{"formula": "HfZr3N4O2", "sg": "Amm2", "xc": "hybrid DFT (HSE06)", "volume per atom [Å³ per atom]": 17.5}
{"formula": "FeLaF6", "sg": "Fm-3m", "xc": "hybrid DFT (HSE06)", "volume per atom [Å³ per atom]": 19.4}
{"formula": "Pd2Mo", "sg": "R-3m", "xc": "PET-OMAD-S (machine-learned potential)", "volume per atom [Å³ per atom]": 14.7}
{"formula": "GaCoRuGe", "sg": "F-43m", "xc": "DFT (PBEsol)", "volume per atom [Å³ per atom]": 12.6}